{"compound": "Te₂SeO₇", "space_group": "Pmn2₁, orthorhombic", "method": "r2SCAN meta-GGA", "density ρ [g/cm3]": 4.73, "energy above the convex hull of competing phases [meV atom⁻¹]": 23, "E_coh [eV per atom]": 3.58, "measured": "density 4.85 g/cm³ (X-ray diffraction)"}
{"compound": "AcIn₅", "space_group": "P4/mmm, tetragonal", "method": "r2SCAN meta-GGA", "density ρ [g/cm3]": 7.79, "energy above the convex hull of competing phases [meV atom⁻¹]": 79, "E_coh [eV per atom]": 2.90, "DOS at E_F [per eV per atom]": 0.35}
{"compound": "YCu₂Ge₂", "space_group": "I4/mmm, tetragonal", "method": "r2SCAN meta-GGA", "density ρ [g/cm3]": 7.19, "energy above the convex hull of competing phases [meV atom⁻¹]": -46, "E_coh [eV per atom]": 4.49, "DOS at E_F [per eV per atom]": 0.22}
{"compound": "L12 TiPt₃", "method": "r2SCAN meta-GGA", "density ρ [g/cm3]": 17.44, "energy above the convex hull of competing phases [meV atom⁻¹]": -63, "E_coh [eV per atom]": 6.35, "DOS at E_F [per eV per atom]": 0.25}
{"compound": "anorpiment (As₂S₃)", "space_group": "P1̄, triclinic", "method": "r2SCAN+rVV10", "density ρ [g/cm3]": 3.32, "energy above the convex hull of competing phases [meV atom⁻¹]": 6, "E_coh [eV per atom]": 3.22, "measured": "As2S3 (phase not stated): density 3.43 g/cm³ (printed as specific gravity), cohesive energy 3.32 eV per atom (heats of formation)"}
{"compound": "Ti2Sn3O10", "space_group": "Cmm2", "method": "r2SCAN meta-GGA", "density ρ [g/cm3]": 5.93, "energy above the convex hull of competing phases [meV atom⁻¹]": 32, "E_coh [eV per atom]": 5.59}
{"compound": "CdSiN₂", "space_group": "Pna2₁, orthorhombic", "method": "r2SCAN+rVV10", "density ρ [g/cm3]": 5.94, "energy above the convex hull of competing phases [meV atom⁻¹]": -3, "E_coh [eV per atom]": 4.73}
{"compound": "Y₄Bi₃Te", "space_group": "I4/mmm, tetragonal", "method": "r2SCAN+rVV10", "density ρ [g/cm3]": 7.53, "energy above the convex hull of competing phases [meV atom⁻¹]": -1, "E_coh [eV per atom]": 4.71, "DOS at E_F [per eV per atom]": 0.25}